{"formula": "Ru(0001), with a quarter layer of O in hcp hollows (2×2)", "case": "Si atom (bonded to F and 3 C) of intact adsorbed SiMe3F, coverage 0.99 per nm²", "xc": "r2SCAN ΔSCF on r2SCAN+rVV10 geometries", "remark": "not checked against measurements", "initial-state part of the Si 2p3/2 shift (relative to Si bonded to F and 3 C in gaseous SiMe3F, after adding the adsorbate-free surface's work function) [eV]": 1.27}